First-principles data

Crystal & Symmetry & Functional & Result \\
\hline
AuCoO2 & No. 194 & TPSSh & theoretical smallest direct gap 1.934 eV \\
RbAg2H3 & Immm & r²SCAN+D4 & formation energy 0.04 eV/atom \\